Computed values

Formula & Symmetry & Method & Remark & Bulk over shear modulus & Longitudinal sound speed [km/s] & Transverse sound speed [km/s] & Mean sound speed [km/s] & Debye temperature [K] & Minimum lattice thermal conductivity [W/(m K)] \\
\hline
SrCaMgGa & F-43m & DFT (r2SCAN) & metallic, and in good metals electrons carry most of the heat & 1.53 & 4.21 & 2.49 & 2.75 & 265 & 0.53 \\
KHSO5·H2O & C2/c & r2SCAN+rVV10 & - & 2.11 & 4.30 & 2.32 & 2.59 & 342 & 0.98 \\
CaSc4Ga5 & P4/mmm & DFT (r2SCAN) & metallic, and in good metals electrons carry most of the heat & 2.20 & 4.88 & 2.59 & 2.90 & 320 & 0.77 \\
ZnInCrSe4 & Imma & DFT (r2SCAN) & - & 2.19 & 4.44 & 2.36 & 2.64 & 277 & 0.63 \\
MgPd2Te & P4/mmm & DFT (r2SCAN) & metallic, and in good metals electrons carry most of the heat & 3.73 & 4.14 & 1.84 & 2.08 & 238 & 0.64 \\
CdBeTe2 & P-4m2 & r2SCAN+rVV10 & - & 2.25 & 3.80 & 2.01 & 2.25 & 220 & 0.47 \\
TaNbS & P4/nmm & DFT (r2SCAN) & metallic, and in good metals electrons carry most of the heat & 1.42 & 4.14 & 2.50 & 2.76 & 318 & 0.76 \\
Pt2InSi2 & C2/m & DFT (r2SCAN) & metallic, and in good metals electrons carry most of the heat & 2.61 & 4.54 & 2.28 & 2.56 & 296 & 0.76 \\
Ti8RhCu3 & P4/mmm & DFT (r2SCAN) & metallic, and in good metals electrons carry most of the heat & 2.16 & 6.13 & 3.28 & 3.66 & 439 & 1.1 \\
LiMg(NH3)2(BH4)3 & P63/m & DFT (r2SCAN) & - & 1.92 & 5.81 & 3.22 & 3.59 & 529 & 1.7 \\
Ba2Ca2BiSbN & I4mm & r2SCAN+rVV10 & metallic, and in good metals electrons carry most of the heat & 1.88 & 3.64 & 2.03 & 2.26 & 214 & 0.43 \\
AgPtSbS3 & P212121 & DFT (r2SCAN) & - & 2.65 & 2.63 & 1.32 & 1.48 & 157 & 0.37 \\
La2YMgC & P4/mmm & DFT (r2SCAN) & metallic, and in good metals electrons carry most of the heat & 1.57 & 4.61 & 2.71 & 3.00 & 293 & 0.60 \\
Nb2(PO4)3 & C2/c & DFT (r2SCAN) & metallic, and in good metals electrons carry most of the heat & 2.45 & 6.40 & 3.29 & 3.68 & 450 & 1.2 \\
YPt6Sb & P4/mmm & DFT (r2SCAN) & metallic, and in good metals electrons carry most of the heat & 3.79 & 3.97 & 1.76 & 1.98 & 230 & 0.63 \\
Ag2GeSe2S & Cmc21 & r2SCAN+rVV10 & - & 4.02 & 3.52 & 1.52 & 1.72 & 178 & 0.44 \\
Co3Pd & P-6m2 & DFT (r2SCAN) & metallic, and in good metals electrons carry most of the heat & 2.39 & 5.72 & 2.97 & 3.32 & 432 & 1.2 \\
VPt9Zn2 & P4/mmm & DFT (r2SCAN) & metallic, and in good metals electrons carry most of the heat & 2.58 & 4.50 & 2.28 & 2.55 & 310 & 0.84 \\
YSe & P63/mmc & DFT (r2SCAN) & metallic, and in good metals electrons carry most of the heat & 1.85 & 4.99 & 2.80 & 3.11 & 321 & 0.71 \\
Sc6Mg23 & Fm-3m & DFT (r2SCAN) & metallic, and in good metals electrons carry most of the heat & 1.88 & 6.05 & 3.38 & 3.76 & 392 & 0.87 \\
Zn2FeIrO6 & P21/c & r2SCAN+U & - & 2.52 & 6.31 & 3.22 & 3.61 & 496 & 1.5 \\
La2IrZn3 & Cm & DFT (r2SCAN) & metallic, and in good metals electrons carry most of the heat & 4.40 & 3.32 & 1.39 & 1.57 & 168 & 0.44 \\
BaAl4O7 & Pnma & DFT (r2SCAN) & - & 1.11 & 4.84 & 3.10 & 3.40 & 426 & 1.1 \\
MgZrZn10 & Pmmm & DFT (r2SCAN) & metallic, and in good metals electrons carry most of the heat & 1.73 & 4.96 & 2.83 & 3.15 & 375 & 0.95 \\
La2CuAl2 & C2/m & DFT (r2SCAN) & metallic, and in good metals electrons carry most of the heat & 2.02 & 3.63 & 1.98 & 2.21 & 229 & 0.51 \\
CaNiIn & C2/m & DFT (r2SCAN) & metallic, and in good metals electrons carry most of the heat & 1.96 & 4.03 & 2.22 & 2.47 & 263 & 0.60 \\
FeIr2 & Cmcm & DFT (r2SCAN) & metallic, and in good metals electrons carry most of the heat & 1.98 & 5.13 & 2.82 & 3.15 & 392 & 1.1 \\
RhPt3Sb4 & P2/m & DFT (r2SCAN) & metallic, and in good metals electrons carry most of the heat & 3.61 & 4.02 & 1.81 & 2.04 & 222 & 0.57 \\
Y3ZnGa & Cmcm & DFT (r2SCAN) & metallic, and in good metals electrons carry most of the heat & 1.56 & 4.56 & 2.68 & 2.97 & 303 & 0.65 \\
Ag2ZnSnTe3S & Cm & r2SCAN+rVV10 & - & 3.32 & 3.47 & 1.61 & 1.81 & 175 & 0.39 \\
KGa(SeO3)2 & Pnma & DFT (r2SCAN) & - & 1.50 & 4.57 & 2.72 & 3.01 & 366 & 0.93 \\
Ba2Pd2Zn3 & C2/m & DFT (r2SCAN) & metallic, and in good metals electrons carry most of the heat & 2.36 & 3.51 & 1.82 & 2.04 & 212 & 0.48 \\